HSE06 on r2SCAN geometries run on amorphous InGaZnO4 quenched at 270 K/ps, O atom (bonded to 2 In and 1 Zn; 2.65 Å from the defect) at an O vacancy (charge 0; the missing O was bonded to 1 In, 1 Ga and 2 Zn; nearest metals Ga at 1.7 Å, In at 1.8 Å, Zn at 2.5 Å, Zn at 2.6 Å and Ga at 3.4 Å) (remark: such values missed their lab check; a learned potential made the glass; the sign means little, as η is near 1) finished: ¹⁷O C_Q = 5.67 MHz